formula	system	method	remark	C_Q(¹⁷O) [MHz]	asymmetry η_Q of the quadrupole coupling tensor
InGaZnO4 (amorphous)	O atom (bonded to 2 In, 1 Ga and 1 Zn; 1.85 Å from the defect) at interstitial H (charge +1; as a hydroxyl; nearest metals Zn at 2.2 Å, In at 2.6 Å, Ga at 2.7 Å, In at 2.8 Å and Ga at 2.9 Å)	DFT (r2SCAN)	such values missed their lab check; a learned potential made the glass	-3.76	0.64